First-principles data

sulvanite Cu$_{3}$VS$_{4}$
functional: the study of doping limits (r²SCAN, against HSE06's band edges)
n-type doping limit below the conduction-band bottom: -0.07 eV
p-type doping limit above the valence-band top: -0.59 eV
higher doping limit: -0.07 eV

cerium(IV) silicate (I4$_{1}$/amd)
functional: the study of doping limits (r²SCAN, against HSE06's band edges)
n-type doping limit below the conduction-band bottom: -1.11 eV
p-type doping limit above the valence-band top: 1.23 eV

bismuth(III) selenide (Pnma)
functional: the study of doping limits (r²SCAN+rVV10, against HSE06's band edges)
n-type doping limit below the conduction-band bottom: 0.05 eV
p-type doping limit above the valence-band top: 0.21 eV
higher doping limit: 0.21 eV

Ga2 Mg1 N4 Si1 (I$\bar{4}$2m)
functional: the study of doping limits (r²SCAN, against HSE06's band edges)
n-type doping limit below the conduction-band bottom: 0.39 eV
p-type doping limit above the valence-band top: 1.71 eV
higher doping limit: 1.71 eV